## methyl-terminated amorphous SiO₂ with residual OH (2.8 Si-CH₃ and 1.4 OH per nm²), a model of SiOCH, bis(cyclopentadienyl)cobalt adsorbed, 1.45 nm² cell
rev-vdW-DF2//r2SCAN+rVV10 results
remark: not checked against measurements; one patch of a glass that a learned potential made; the slab may have a lower form
energy change on adsorption of the intact molecule (negative if bound): -0.60 eV